According to rev-vdW-DF2, BH overlayer on Mo(111) (1.2 nm² cell) has an electron work function at a surface coverage of 11.6 nm⁻² of 4.85 eV, a mean net charge per adsorbate from Bader analysis, coverage 11.6 per nm² of -0.56 e, an electron work function at a surface coverage of 14.1 nm⁻² of 4.56 eV, a mean net charge per adsorbate from Bader analysis, coverage 14.1 per nm² of -0.48 e, an electron work function at a surface coverage of 17.5 nm⁻² of 4.68 eV and a mean net charge per adsorbate from Bader analysis, coverage 17.5 per nm² of -0.36 e.

According to r2SCAN meta-GGA, a free-standing 0.44 nm thick (110) film of Au [Fm-3m] (3 atomic layers) (remark: this method missed its lab check on elements' work functions) has a Φ of 5.17 eV.

At the RPBE on rescaled r²SCAN geometries level, a free-standing (100) nanofilm (thickness 0.69 nm) of ZrN [#225] (3 atomic layers) (remark: this method missed its lab check on elements' work functions) shows a Φ of 2.11 eV.

At the rev-vdW-DF2//r²SCAN+rVV10 level, Cl-adsorbed Al(110) (θ = 1.1 Cl/nm², initially adsorbate-free surface) (0.90 nm² cell) (remark: r2SCAN+rVV10 missed its lab check on level shifts) shows a surface work function of 4.76 eV and a work function shift with respect to the unmodified surface of 0.50 eV.